Computed values

Cd15AlGe15BiAs32 (P1) by HSEsol => net moment 0.00 μB per atom
K4AlSe3 (C2/m), neutral selenium monovacancy by r²SCAN+rVV10 => change of the net moment by a vacancy 0.00 μB
CsLaTh2O6 (C2/m) by DFT-HSE06 => calculated band gap 4.24 eV
NaBa2CoN3 (P21/m) by DFT-r2SCAN => largest atomic moment 1.42 μB, magnetisation 0.00 T, lead of parallel spins over the best other order -33 meV per magnetic atom
Zn2Al3Sb3Te2 (C2) by DD-r²SCANH with spin-orbit coupling => excess of the least direct gap over the band gap by DD-r2SCANH 0.19 eV
LuInF6 (P21/m) by DFT-r2SCAN => energy of formation -3.59 eV per atom
Na3NbO4 (P4122) by DFT-HSE06 => calculated least direct gap 5.56 eV, calculated band gap with spin-orbit coupling 5.47 eV
Lu4Ni3Si3I (P-6m2) by DFT-r2SCAN => energy of formation -0.89 eV per atom
Nd2SeS2 (Pnma) by r²SCAN+rVV10 => energy of formation -2.37 eV per atom
Ba2ZrTiS6 (Pc) by DFT-r2SCAN => electronic permittivity by r2SCAN 10.62
ordered Cd0.5Zn0.5P2 (P41), (001)-oriented surface by DFT-r2SCAN => surface energy 0.55 J/m²
W3Al5B (Cmcm) by DFT-r2SCAN => energy of formation -0.11 eV per atom
Li4RhH5 (I4/m) by r²SCAN+rVV10 => bulk modulus 52 GPa
TaW30N48 (P-31m) by DFT-r2SCAN => density 12.16 g/cm³, energy above competing phases 85 meV/atom, cohesive energy 6.53 eV/atom, states at Fermi level 0.19 per eV per atom
Co2Ni3Be4Si2 (Immm) by DFT-r2SCAN => volume 9.8 Å³ per atom
ordered Hf0.75Zr0.25C (R-3m) by DFT-r2SCAN => calculated band gap 0.00 eV
Fe4AlSi (P3m1) by DFT-r2SCAN => largest atomic moment 2.74 μB, magnetisation 1.45 T, size of the spin polarisation at Fermi level 43 %, lead of parallel spins over the best other order 8 meV per magnetic atom
MgSiAs2 (Pna21) by a search for surface states (r²SCAN) (remark: may differ on a face or cut of like energy) => calculated gap at the face 1.41 eV
ScPt5Ge (P4/mmm) by DFT-r2SCAN => volume 16.1 Å³ per atom
FeGa (P4/mmm) by DFT-r2SCAN => density 8.10 g/cm³, energy above competing phases 17 meV/atom, cohesive energy 3.85 eV/atom, states at Fermi level 0.21 per eV per atom
Ti5Ge3 (I4/mcm) by DFT-PBEsol => density 6.13 g/cm³, energy above competing phases 31 meV/atom, states at Fermi level 0.67 per eV per atom
Li11Ti24N36 (P2/m) by DFT-r2SCAN => net moment 0.00 μB per atom
Si3O3(PO4)2 (P-3c1), (0001)-oriented surface by r²SCAN+rVV10 => ionization potential 9.79 eV
Re2AlGe (P4mm) by DFT-r2SCAN => bulk modulus 247 GPa